Computed values

| compound | space group | method | volume [Å³ per atom] |
|---|---|---|---|
| SnGe | Pmma, No. 51 | DFT (PBEsol) | 28.6 |